Computed values

crystal & case & theory & remark & core-level O 1s binding energy (from the vacuum level of the adsorbate-free surface, calibrated to one measured line) [eV] & core-level O 1s binding-energy shift (relative to the substrate's own line) [eV] \\
\hline
SiO$_2$(101) (α-cristobalite, OSiMe3: 2.4 nm⁻², OH: 2.4 nm⁻²) & surface O atom (bonded to H and Si, and to Al of the adsorbate; 3.4 Å below the adsorbate-free surface's top heavy atom) beside intact adsorbed AlEt3, surface coverage 0.61 nm⁻² & HSE06 ΔSCF on r²SCAN+rVV10 geometries & its lab check passed, but had no case like this; one of several forms of this termination & 538.80 & 1.57 \\
hydroxylated monoclinic HfO2(-111), with 2.3 terminal OH and 2.3 bridging OH per nm² & surface O atom (bonded to H and Hf, and to Hf of the adsorbate; level with the adsorbate-free surface's top heavy atom) beside intact adsorbed Hf(NEtMe)4, coverage 0.76 per nm² & PBEsol ΔSCF on r²SCAN+rVV10 geometries & its lab check passed, but had no case like this & 536.85 & 1.51 \\